Computed values

[r2SCAN] IrRuMnNb (#216), +1% biaxial strain in the (111) plane, other dimensions held (remark: without LO-TO splitting): highest Γ-point phonon frequency = 231 1/cm
[rVV10] Sn3HfSSe7 (#156), +2.4% biaxial strain in the (0001) plane (remark: without LO-TO splitting): highest Γ-point phonon frequency = 269 1/cm
[HSE06] RbMgBi (P4/nmm), -0.75% biaxial strain in the (110) plane (remark: without LO-TO splitting): highest Γ-point phonon frequency = 247 1/cm
[LDA] In4Cr (#229) (remark: without LO-TO splitting): highest Γ-point phonon frequency = 279 1/cm
[r2SCAN] L12 Fe3Ge, +0.8% biaxial strain in the (001) plane (remark: without LO-TO splitting): highest Γ-point phonon frequency = 299 1/cm
[PET-OMat-S+D3(BJ) (machine-learned potential)] GaInKNaF6 (#216), +1.5% shear strain between [001] and [110] (remark: without LO-TO splitting): highest Γ-point phonon frequency = 512 1/cm
[r2SCAN+D3(BJ)] SnTaSSe3 (#156), +3% shear strain between [11-20] and [1-100] (remark: without LO-TO splitting): highest Γ-point phonon frequency = 328 1/cm
[LDA] CGe2Si5 (#156) (remark: without LO-TO splitting): highest Γ-point phonon frequency = 640 1/cm
[PBEsol] NiAu8 (I4/mmm) (remark: without LO-TO splitting): highest Γ-point phonon frequency = 153 1/cm
[r2SCAN] GeSi6C (#160) (remark: without LO-TO splitting): highest Γ-point phonon frequency = 743 1/cm
[PBEsol] Ni4SrBa (#71) (remark: without LO-TO splitting): highest Γ-point phonon frequency = 282 1/cm
[HSE06] Cd5Se3Te2 (#44), -0.8% biaxial strain in the (010) plane (remark: without LO-TO splitting): highest Γ-point phonon frequency = 189 1/cm